DFT results

Task: estimate the HSE06 hybrid DFT result for Ga2BN3 (Imm2) (at 10 GPa).
Answer: calculated smallest direct gap 4.386 eV and hole mass (harmonic mean over directions) 0.510 m_e

Task: estimate the DFT-LDA result for YCd2Al2 (I4/mmm).
Answer: density of states within about 0.2 eV of the Fermi level 0.240 states/eV per atom

Task: estimate the PBEsol+D3(BJ) result for Li5NCl2 (Immm).
Answer: energy of formation -1.31 eV per atom

Task: estimate the r2SCAN meta-GGA result for HfTaNbWSi2 (Amm2).
Answer: density 11.84 g/cm³, mean distance to the nearest neighbour 2.604 Å, lattice constant a 5.077 Å, lattice constant b 8.752 Å and lattice constant c 8.744 Å

Task: estimate the PBEsol+D3 result for As4Se5 (P21/m).
Answer: calculated smallest direct gap 1.397 eV

Task: estimate the r2SCAN meta-GGA result for SnSi5 (P-3m1) (on the lattice of GeSi5).
Answer: calculated band gap 0.00 eV

Q: What does MACE-MPA-0 (machine-learned potential) give for Pd2AgSn (P4/mmm)?
A: The shear modulus (Hill average) is 33.39 GPa, the Young's modulus (Hill average) is 91.03 GPa, the elastic constant C11 is 150.0 GPa, the elastic constant C12 is 77.30 GPa, the elastic constant C13 is 101.8 GPa and the elastic constant C33 is 136.6 GPa.

Q: What does HSE06+BSE give for bromoform (CHBr3) (P63) (P = 4.5 GPa)?
A: The binding energy of the lowest direct exciton is 1.032 eV, the energy of the lowest bright exciton is 4.094 eV and the refractive index at 589 nm with excitons is 2.182.

Task: estimate the HSE06 hybrid DFT result for Zn2PN3 (Cmc21).
Answer: volume 10.5 Å³ per atom

Q: What does r2SCAN meta-GGA give for Zr4Ti4Ag3Hg (I4mm)?
A: The energy of formation is -0.08 eV per atom.

Q: What does r2SCAN meta-GGA give for Sn3Si4C2Ge5 (R3m)?
A: The lattice constant a is 3.873 Å, the lattice constant c is 67.41 Å, the density is 4.868 g/cm³ and the mean distance to the nearest neighbour is 2.283 Å.

Task: estimate the r2SCAN meta-GGA result for MoCr2C (Cmcm).
Answer: volume 10.5 Å³ per atom

Q: What does HSE06 hybrid DFT give for aluminum selenide (Pna21) (P = 1.5 GPa)?
A: The calculated band gap is 1.85 eV.
As measured, Al2Se3 (α) at ambient pressure has a band gap of 3.1 eV.

Q: What does PBEsol+DMFT give for La2NiSb (Pnma)?
A: The largest lasting moment of a d shell in the paramagnet is 0.066 μB, the largest instantaneous moment of a d shell is 1.024 μB and the mass enhancement of the quasiparticles is 1.090.

Task: estimate the r2SCAN meta-GGA result for ordered SrSe0.25Te0.75 (Cmmm) (constrained to the Ca4SeTe3 lattice).
Answer: shear modulus (Hill average) 31.67 GPa, Young's modulus (Hill average) 82.07 GPa, Poisson's ratio (Hill average) 0.296, longitudinal speed of sound in a polycrystal 4.480 km/s and transverse speed of sound in a polycrystal 2.413 km/s

Q: What does mBEEF give for KMg3CdP3 (Pmm2)?
A: The mean electron mass is 0.44 electron masses.

Task: estimate the r2SCAN meta-GGA result for Y3InAlN5 (R3m).
Answer: density 6.132 g/cm³, mean distance to the nearest neighbour 2.329 Å, lattice constant a 3.348 Å, lattice constant c 40.04 Å and mean distance from the Y site to its 6 nearest neighbours 2.392 Å

Q: What does optB88-vdW give for Ga2Al2N3P (Cm)?
A: The density of states within about 0.2 eV of the Fermi level is 0.029 states/eV per atom.

Q: What does PET-MAD-S 1.6 (machine-learned potential) give for AuCuIn2Pb4 (P3m1)?
A: The volume is 26.9 Å³ per atom.

Q: What does HSEsol give for Y2Zr2O7 (Fd-3m) (+3.6% uniaxial strain along [001], other dimensions held)?
A: The calculated smallest direct gap is 4.394 eV.

Task: estimate the TM result for wurtz-stannite Cu2FeSiS4 (up-down-up-down spin configuration).
Answer: net moment 0.00 μB per atom

Q: What does SCAN+rVV10 give for corundum-type V2O3 (R-3c) (at 9 GPa)?
A: The density of states within about 0.2 eV of the Fermi level is 0.477 states/eV per atom, the spin polarisation near the Fermi level is 100 % and the largest spin moment on one atom is 1.882 μB.
In experiments on V2O3 (R-3c) at ambient pressure, the ordered moment is 1.2 μB (for V).

Task: estimate the MACE-MPA-0 (machine-learned potential) result for Ti2MnFePd2Al2 (P-4m2) (remark: without LO-TO splitting).
Answer: top optical phonon 288 cm⁻¹

Q: What does SG4 give for Sc2RhCoGa4 (Amm2)?
A: The density of states within about 0.2 eV of the Fermi level is 0.702 states/eV per atom.

Task: estimate the MS1 result for Ca2Al2SiGeO8F2 (C2).
Answer: volume 11.3 Å³ per atom

Q: What does MACE-MPA-0 (machine-learned potential) give for YCuNiGe2 (I-4m2)?
A: The bulk modulus is 108 GPa.

Q: What does DFT-LDA give for CClN (I4mm)?
A: The calculated band gap is 5.16 eV.

Q: What does DFT (PBEsol) give for EuSrTi2O6 (I-42m) (P = 4 GPa)?
A: The volume is 11.4 Å³ per atom.

Q: What does DFT (PBEsol) give for Ag2SiTe3 (Cm)?
A: The volume is 29.6 Å³ per atom.

Q: What does DFT (PBEsol) give for Ba3SSe2 (P-3m1)?
A: The static permittivity is 14.1.

Task: estimate the DFT-LDA result for CdSn2Se2Te (Cmc21) (constrained to the PbSn2Se2Te lattice).
Answer: density of states within about 0.4 eV of the Fermi level 0.222 states/eV per atom

Q: What does RS-DDH give for Cu2SiSe2S (Cmc21)?
A: The calculated smallest direct gap is 1.827 eV.